Calculated properties

DFT-PBEsol gives polar Pca2₁ Hf0.5Zr0.5O2 with cation-site fractions of 3.12% Ba and 6.25% Ta (mechanically free, single Zr15Hf14Ta2BaO64 SQS, monodomain, long axis as 1, polarization as 3, sign of P taken from the fluorite reference) (remark: not checked against measurements) an elastic constant C11 of 349 GPa, an elastic constant C22 of 366 GPa, an elastic constant C33 of 346 GPa, an elastic constant C23 of 124 GPa, an elastic constant C13 of 107 GPa and an elastic constant C12 of 142 GPa.
DFT-HSE06 predicts that polar orthorhombic (Pca21) HfO2 with Y on 3.12% of the cation sites and F on 1.56% of the anion sites (stress-free, one quasi-random Hf31YO63F cell, single domain, axis 1 the long one and 3 along the polarization as counted from fluorite) (remark: not checked against measurements) has an elastic constant C11 of 375 GPa, an elastic constant C22 of 417 GPa, an elastic constant C33 of 409 GPa, an elastic constant C23 of 133 GPa, an elastic constant C13 of 106 GPa and an elastic constant C12 of 143 GPa.
DFT-HSE06 predicts that Hf0.5Zr0.5O2 (polar orthorhombic, No. 29) doped with La on 3.12% of cation sites and H on 1.56% of anion sites (mechanically free, single Zr16Hf15LaO63H SQS, monodomain, long axis as 1, polarization as 3, sign of P taken from the fluorite reference) (remark: not checked against measurements) has an elastic constant C11 of 349 GPa, an elastic constant C22 of 401 GPa, an elastic constant C33 of 392 GPa, an elastic constant C23 of 131 GPa, an elastic constant C13 of 101 GPa and an elastic constant C12 of 136 GPa.
DFT (LDA) gives Y-doped polar orthorhombic HfO2 (Pca2₁) with Y on 12.5% of cation sites and charge-compensating vacancies on 3.12% of O sites ((001) film, -2% biaxial strain, Hf28Y4O62 SQS cell, single domain, axis 1 = long axis, axis 3 ∥ P (fluorite reference)) (remark: not checked against measurements) an elastic constant C11 of 414 GPa, an elastic constant C22 of 410 GPa, an elastic constant C33 of 437 GPa, an elastic constant C23 of 163 GPa, an elastic constant C13 of 155 GPa and an elastic constant C12 of 207 GPa.
r²SCAN+rVV10 gives polar orthorhombic (Pca21) ZrO2 with Ga on 3.12% of the cation sites and V on 3.12% of the cation sites (stress-free, one quasi-random Zr30GaVO64 cell, single domain, axis 1 the long one and 3 along the polarization as counted from fluorite) (remark: not checked against measurements) an elastic constant C11 of 311 GPa, an elastic constant C22 of 370 GPa, an elastic constant C33 of 373 GPa, an elastic constant C23 of 124 GPa, an elastic constant C13 of 95 GPa and an elastic constant C12 of 120 GPa.
DFT-PBEsol predicts that Ag-doped polar orthorhombic Hf0.5Zr0.5O2 (Pca2₁) with Ag on 6.25% of cation sites and charge-compensating vacancies on 4.69% of O sites (mechanically free, single Hf15Zr15Ag2O61 SQS, monodomain, long axis as 1, polarization as 3, sign of P taken from the fluorite reference) (remark: not checked against measurements) has an elastic constant C11 of 288 GPa, an elastic constant C22 of 349 GPa, an elastic constant C33 of 363 GPa, an elastic constant C23 of 126 GPa, an elastic constant C13 of 110 GPa and an elastic constant C12 of 130 GPa.
DFT-r2SCAN gives polar orthorhombic (Pca21) ZrO2 with Si on 3.12% of the cation sites and Sn on 3.12% of the cation sites (stress-free, one quasi-random Zr30SiSnO64 cell, single domain, axis 1 the long one and 3 along the polarization as counted from fluorite) (remark: not checked against measurements) an elastic constant C11 of 283 GPa, an elastic constant C22 of 367 GPa, an elastic constant C33 of 370 GPa, an elastic constant C23 of 124 GPa, an elastic constant C13 of 80 GPa and an elastic constant C12 of 108 GPa.
DFT-PBEsol gives wurtzite AlN co-doped with In (16.7% of cation sites) and La (16.7% of cation sites) (unstressed single-domain crystal, disorder represented by a single Al32In8La8N48 quasirandom cell) (remark: not checked against measurements) an elastic constant C11 of 240 GPa, an elastic constant C12 of 118 GPa, an elastic constant C13 of 97 GPa, an elastic constant C33 of 266 GPa and an elastic constant C44 of 64 GPa.
DFT-r2SCAN gives HfO2 (polar orthorhombic, No. 29) doped with Gd on 12.5% of cation sites and F on 6.25% of anion sites (mechanically free, single Hf28Gd4O60F4 SQS, monodomain, long axis as 1, polarization as 3, sign of P taken from the fluorite reference) (remark: not checked against measurements) an elastic constant C11 of 366 GPa, an elastic constant C22 of 382 GPa, an elastic constant C33 of 379 GPa, an elastic constant C23 of 132 GPa, an elastic constant C13 of 116 GPa and an elastic constant C12 of 143 GPa.
DFT-HSE06 gives orthorhombic Pca2_1 HfO2:Ca (3.12% of cation sites) with compensating vacancies on 1.56% and additional uncompensated vacancies on 3.12% of the O sites (mechanically free, single Hf31CaO61 SQS, monodomain, long axis as 1, polarization as 3, sign of P taken from the fluorite reference) (remark: not checked against measurements) an elastic constant C11 of 353 GPa, an elastic constant C22 of 391 GPa, an elastic constant C33 of 387 GPa, an elastic constant C23 of 129 GPa, an elastic constant C13 of 106 GPa and an elastic constant C12 of 138 GPa.
DFT-HSE06 predicts that wurtzite AlN alloyed with Fe at 25% of the cation sites (unstressed single-domain crystal, disorder represented by a single Al36Fe12N48 quasirandom cell) (remark: not checked against measurements; an electronic state is unsure) has an elastic constant C11 of 365 GPa, an elastic constant C12 of 145 GPa, an elastic constant C13 of 122 GPa, an elastic constant C33 of 339 GPa and an elastic constant C44 of 105 GPa.
DFT (LDA) gives Ga-doped polar orthorhombic Hf0.25Zr0.75O2 (Pca2₁) with Ga on 12.5% of cation sites and charge-compensating vacancies on 3.12% of O sites (mechanically free, single Zr21Hf7Ga4O62 SQS, monodomain, long axis as 1, polarization as 3, sign of P taken from the fluorite reference) (remark: not checked against measurements; the polar phase is strongly distorted) an elastic constant C11 of 297 GPa, an elastic constant C22 of 366 GPa, an elastic constant C33 of 371 GPa, an elastic constant C23 of 128 GPa, an elastic constant C13 of 112 GPa and an elastic constant C12 of 146 GPa.